[DFT-PBEsol] lithium gallium telluride in I4/mcm: mean atomic volume = 25 Å³ per atom
[TM] wurtz-stannite FeCu2SiS4, up-up-down-down spin configuration: magnetic moment per atom = 0.0 μ_B/atom
[rev-vdW-DF2] BaIn2O4 in R-3m, on the lattice of BaBi2O4 (remark: doubtful): hole effective mass (harmonic mean over directions) = 2.991 m0
[TM] CuRu2Zr3 in P4/mmm, at the lattice parameters of Zr3Fe2Cu: average DOS within approximately ±0.2 eV of the Fermi level = 0.589 states/eV per atom
[HSE06+D3] ordered Sb2S1.5SeTe0.5 in P3m1, uniaxial strain ε = +0.75% along [1-100]: strain averaged over the two transverse directions = -0.215 %
[B1WC] Mg2Hg2SSe3 in R3m: calculated VBM–CBM gap = 0.9 eV
[hybrid DFT (HSE06)] GaCuDy2 in P4/mmm, uniaxial [001] strain of -2.25%, laterally clamped (remark: not the ground state): average DOS within approximately ±0.2 eV of the Fermi level = 0.550 states/eV per atom, degree of spin polarisation around EF = 16.39 %, largest on-site spin moment = 5.123 μ_B, E_strained − E_unstrained = 3.811 meV/atom, uniaxial stress (+ tensile, − compressive) = -2.581 GPa
[DFT (r2SCAN)] NbAg3 in Fm-3m: average DOS within approximately ±0.2 eV of the Fermi level = 0.423 states/eV per atom, Fermi-surface average of vF = 4.146 10⁵ m/s
[DFT-PBEsol] FeNaO6I in P312, at 5 gigapascals: mean atomic volume = 11 Å³ per atom
[PET-MAD-S 1.6 (machine-learned potential)] ordered SnS0.2Te0.8 in Imm2, at 4 gigapascals: mean atomic volume = 29 Å³ per atom
[PET-OMAD-S (machine-learned potential)] V5Nb in Cmmm: compression modulus = 159 GPa
[DFT-PBEsol] GaIrTi in P6_3/mmc: elastic stiffness c33 = 311.9 GPa, elastic stiffness c44 = 26.96 GPa, νH = 0.375, longitudinal sound velocity vl (polycrystalline) = 4.834 km s⁻¹, isotropic aggregate VS = 2.163 km s⁻¹, Debye temperature (elastic) = 298.3 K